Q: What does PET-OMAD-S (machine-learned potential) give for monoclinic PtNiSi$_2$ (#6) (+3% shear strain between [100] and [010])?
A: The strain energy is 3.336 meV/atom and the stress in shear is 2.637 GPa.

Q: What does DFT-PBE give for orthorhombic ordered W$_{0.5}$Mo$_{0.5}$CoAl$_2$ (#25) (+1% biaxial strain in the (001) plane, other dimensions held) (remark: not the ground state)?
A: The magnetic moment per atom is 0.16 μB/atom.